Computed values

crystal	space group	case	method	transition level above valence band (+1/0) [eV]	transition level below conduction band (+1/0) [eV]
diamond cubic Si	Fd-3m	As on Si's site next to interstitial C, net spin 0 μB at charge +1 and 1 μB at charge 0, in a metastable form at charge 0	HSE06	0.75	0.39